We ran r²SCAN+rVV10 on the barium neptunium sulfide Ba2NpS4 (space group Pbam) and found that its net moment is 0.43 μB/atom.

We ran r2SCAN on intermetallic TiMnGa (space group P6_3/mmc) and found that its net moment is 0.70 μB/atom.

When intermetallic Ti3Mn2Co (space group P4/mmm) is calculated with r2SCAN, the net moment is 0.10 μB/atom.

When Rb3CrV2O8 (space group P-3m1) is calculated with r²SCAN+U, the net moment is 0.00 μB/atom.

When the barium cobalt nitride BaCoN3 (space group C2/m) is calculated with r2SCAN, the net moment is 0.00 μB/atom.

We ran r2SCAN on intermetallic Co2NiGa3 (space group P-3m1) and found that its net moment is 0.00 μB/atom.

We ran r²SCAN+U on the calcium cobalt osmium oxide CaCoOsO6 (space group P312) and found that its net moment is 0.00 μB/atom.

When intermetallic Co3RhPt4 (space group Pmma) is calculated with r2SCAN, the net moment is 1.08 μB/atom.

We ran r²SCAN+rVV10 on the rubidium silver copper chloride Rb2AgCu2Cl6 (space group C2/m) and found that its net moment is 0.00 μB/atom.

We ran r2SCAN on TlAgCu2F8 (space group I422) and found that its net moment is 0.00 μB/atom.

When Co2Rh5Ir2 (space group C2/m) is calculated with r2SCAN, the net moment is 0.00 μB/atom.

When Cs2LiNpCl6 (space group Fm-3m) is calculated with r²SCAN+U, the net moment is 0.40 μB/atom.

When UIrSi (space group Pnma) is calculated with r2SCAN, the net moment is 0.00 μB/atom.

When BaLaCo4As4 (space group P4/mmm) is calculated with r2SCAN, the net moment is 0.00 μB/atom.

We ran r²SCAN+rVV10 on C19H11Cl2CuN3OS2 (space group P-1) and found that its net moment is 0.00 μB/atom.

We ran r2SCAN on the iron nickel palladium nitride Fe2NiPdN (space group P4/mmm) and found that its net moment is 1.32 μB/atom.

We ran r2SCAN on Y4MgCu (space group F-43m) and found that its net moment is 0.07 μB/atom.

When Y2Zn3 (space group Fdd2) is calculated with r2SCAN, the net moment is 0.13 μB/atom.

We ran r2SCAN on the strontium silver fluoride SrAgF6 (space group R-3m) and found that its net moment is 0.12 μB/atom.

When Gd2YMg3AgAu2 (space group Amm2) is calculated with r2SCAN, the net moment is 0.00 μB/atom.

When the scandium silver nitride Sc3AgN (space group Pm-3m) is calculated with r2SCAN, the net moment is 0.23 μB/atom.

When the lead zinc nickel oxide Pb2ZnNiO6 (space group R3) is calculated with r²SCAN+U, the net moment is 0.00 μB/atom.

When the calcium magnesium cobalt fluoride CaMgCo2F8 (space group Cmmm) is calculated with r²SCAN+U, the net moment is 0.00 μB/atom.

We ran r2SCAN on the platinum iridium oxide Pt3IrO8 (space group P6_3mc) and found that its net moment is 0.00 μB/atom.

We ran r²SCAN+U+rVV10 on the cesium copper cadmium chloride Cs2CuCdCl6 (space group I4/mmm) and found that its net moment is 0.00 μB/atom.

We ran r2SCAN on K4FeNp3O12 (space group Im-3m) and found that its net moment is 0.00 μB/atom.

When GdI2Cl (space group C2/m) is calculated with r²SCAN+rVV10, the net moment is 0.00 μB/atom.

When intermetallic CoNi (space group C2/m) is calculated with r2SCAN, the net moment is 1.29 μB/atom. In the lab, Co0.5Ni0.5 (alloy, Fm-3m) shows a saturation moment per atom of 1.14 μB.

We ran r2SCAN on the manganese palladium sulfide Mn4PdS8 (space group C2/m) and found that its net moment is 0.00 μB/atom.

When intermetallic Y2Ni2Pt5Al (space group P4/mbm) is calculated with r2SCAN, the net moment is 0.06 μB/atom.

We ran r2SCAN on intermetallic NbNiPt6 (space group Fmmm) and found that its net moment is 0.00 μB/atom.

We ran r²SCAN+rVV10 on Y8SeS3 (space group R-3m) and found that its net moment is 0.00 μB/atom.